formula, symmetry, method, result
Co1 K1 S2, C2/c, r²SCAN, density 2.81 g/cm³; energy above competing phases 26 meV/atom; cohesive energy 3.69 eV/atom
As2 Ba2 Ge1, P21/c, HSE, computed least direct gap 1.18 eV
Lu5IrPb2, I4/mcm, r²SCAN, density 11.93 g/cm³; energy above competing phases -13 meV/atom; cohesive energy 5.01 eV/atom; states at Fermi level 0.44 per eV per atom
Au1 Bi2 Cu1 K4, C2/m, r²SCAN+rVV10, net magnetic moment 0.00 μB/atom